the study of a defect (r²SCAN, along one configuration coordinate) gives Pd incorporated on the Cu sublattice (Pd_{Cu}) in wurtzite-stannite HgCu2SiS4 a full width at half maximum of the defect emission at 300 K of 0.23 eV and a defect Huang-Rhys factor S of 7.0.
the study of a defect (r²SCAN, along one configuration coordinate) gives Hg incorporated on the Al sublattice (Hg_{Al}) in ordered Sc0.25Al0.75N [Cm, #8] a full width at half maximum of the defect emission at 300 K of 0.45 eV and a defect Huang-Rhys factor S of 6.1.
the study of a defect (r²SCAN, along one configuration coordinate) gives Ag incorporated on the Mg sublattice (Ag_{Mg}) in Mg2Si2As3P [C2, #5] a full width at half maximum of the defect emission at 300 K of 0.20 eV and a defect Huang-Rhys factor S of 3.4.
the study of a defect (r²SCAN+rVV10, along one configuration coordinate) predicts that Pd incorporated on the Sb sublattice (Pd_{Sb}) in Sb3AsS6 [Pmc2_1, #26] has a full width at half maximum of the defect emission at 300 K of 0.33 eV and a defect Huang-Rhys factor S of 21.1.
the study of a defect (r²SCAN+rVV10, along one configuration coordinate) gives Mn incorporated on the B sublattice (Mn_{B}) in h-BN [P6_3/mmc, #194] a full width at half maximum of the defect emission at 300 K of 0.60 eV and a defect Huang-Rhys factor S of 3.8.
the study of a defect (r²SCAN+rVV10, along one configuration coordinate) gives Sb incorporated on the Te sublattice (Sb_{Te}) in Mg4TeSe2S [P-4m2, #115] a full width at half maximum of the defect emission at 300 K of 0.39 eV and a defect Huang-Rhys factor S of 14.0.
the study of a defect (r²SCAN+rVV10, along one configuration coordinate) gives C on O's site in α-PtO2 [P-3m1] a full width at half maximum of the defect emission at 300 K of 0.37 eV and a defect Huang-Rhys factor S of 4.5.
the study of a defect (r²SCAN, along one configuration coordinate) gives Cu incorporated on the Mg sublattice (Cu_{Mg}) in MgB9N [R-3m, #166] a full width at half maximum of the defect emission at 300 K of 0.35 eV and a defect Huang-Rhys factor S of 5.4.
the study of a defect (r²SCAN+rVV10, along one configuration coordinate) gives Ag incorporated on the Hg sublattice (Ag_{Hg}) in alpha-HgS a full width at half maximum of the defect emission at 300 K of 0.32 eV and a defect Huang-Rhys factor S of 18.7.
the study of a defect (r²SCAN, along one configuration coordinate) predicts that Cr incorporated on the Ge sublattice (Cr_{Ge}) in Ge3N4 [P31c, #159] has a full width at half maximum of the defect emission at 300 K of 0.58 eV and a defect Huang-Rhys factor S of 6.4.
the study of a defect (r²SCAN, along one configuration coordinate) gives Ag incorporated on the Zn sublattice (Ag_{Zn}) in Mo3Zn2O8 [P6_3mc, #186] a full width at half maximum of the defect emission at 300 K of 0.37 eV and a defect Huang-Rhys factor S of 7.4.
the study of a defect (r²SCAN, along one configuration coordinate) predicts that Cu incorporated on the Cd sublattice (Cu_{Cd}) in CdMgSi2P4 [I-4, #82] has a full width at half maximum of the defect emission at 300 K of 0.19 eV.